First-principles data

LDA gives ScPb2NbO6 (space group Pmm2) (+1.6% uniaxial strain along [010]) a volume of 13.3 Å³ per atom.